Ge3PbC4 [No. 6] by MACE-MPA-0 (machine-learned potential) (remark: without LO-TO splitting) => ω_max(Γ) 812 cm⁻¹
CaCdMn8As4 [No. 10] by MACE-MPA-0 (machine-learned potential) (remark: doubtful: it relaxed to a cell whose proportions differ from the given one's by over 8%; without LO-TO splitting) => ω_max(Γ) 261 cm⁻¹
Pb2LaTaO6 [No. 148] by PBEsol (remark: without LO-TO splitting) => ω_max(Γ) 753 cm⁻¹
Y2Pt3PdSn2 [No. 156] by HSE06 (remark: without LO-TO splitting) => ω_max(Γ) 183 cm⁻¹
TaMnPt6 [P4/mmm] by PBEsol (remark: without LO-TO splitting) => ω_max(Γ) 197 cm⁻¹
MgIn2CdCl6 [No. 146] by PBEsol (remark: without LO-TO splitting) => ω_max(Γ) 286 cm⁻¹
FeZn2InN [No. 123] by PBEsol (remark: not the ground state; without LO-TO splitting) => ω_max(Γ) 672 cm⁻¹
SrN6 [P21/m] by r2SCAN (remark: without LO-TO splitting) => ω_max(Γ) 2305 cm⁻¹
HfZr2TiN2 [No. 6] by SevenNet-l3i5 (machine-learned potential) (remark: without LO-TO splitting) => ω_max(Γ) 489 cm⁻¹
Co4AgNiAl2 [No. 65] by MACE-MPA-0 (machine-learned potential) (remark: without LO-TO splitting) => ω_max(Γ) 333 cm⁻¹
Y2MnCu4As3 [No. 115] by SevenNet-l3i5 (machine-learned potential) (remark: without LO-TO splitting) => ω_max(Γ) 232 cm⁻¹
PbCdTe2 [No. 156] by PBEsol (remark: without LO-TO splitting) => ω_max(Γ) 148 cm⁻¹